Computed values

PBEsol ΔSCF on r²SCAN+rVV10 geometries predicts that an N atom (bonded to 2 H and N, and to Si of the surface; donating an H bond to N) of intact adsorbed N2H4 on amorphous Si3N4 with 4.3 NH2 and 4.3 NH per nm² (coverage 0.86 per nm²) (remark: its lab check passed, but had no case like this; one small patch, and a learned potential made the glass; the surface is metastable, as it has a lower form) has a BE(N 1s) relative to E_vac of the surface prior to adsorption (single-line experimental calibration) of 404.89 eV and a N 1s chemical shift referenced to the substrate's own N 1s line of 3.73 eV.